DFT results

With r2SCAN on HSE06 geometries, we obtain for substitutional germanium on the aluminum site paired with substitutional fluorine on the oxygen site (Ge_{Al}–F_{O}) in corundum (Al2O3) (charge -1, spin 1/2, about C1 symmetry, nucleus: O with 3 Al at 1.77 to 1.87 Å, 2.72 Å from the atom with the most spin) (remark: this charge is never the stable one; in a test radical the isotropic part was over 25% off the all-electron value) an isotropic ¹⁷O hyperfine coupling a of -42.5 MHz and an axial ¹⁷O hyperfine coupling b (A∥ = a + 2b) of -5.41 MHz.
With HSE06, we obtain for substitutional titanium on the hafnium site paired with substitutional carbon on the oxygen site (Ti_{Hf}–C_{O}) in monoclinic HfO2 (charge -1, spin 1/2, on the O site with 4 Hf at a mean 2.20 Å, about C1 symmetry, nucleus: O with 3 Hf at 2.04 to 2.15 Å, 2.93 Å from the atom with the most spin) (remark: this charge is never the stable one) an isotropic ¹⁷O hyperfine coupling a of -8.48 MHz, an axial ¹⁷O hyperfine coupling b (A∥ = a + 2b) of -3.99 MHz, a quadrupole coupling eQVzz/h of ¹⁷O of -0.74 MHz, a field-gradient asymmetry η of 0.54, a net spin on the atom (in its Voronoi cell) of 0.027 electrons and a net s spin on the atom (in its PAW sphere) of 0.001 electrons.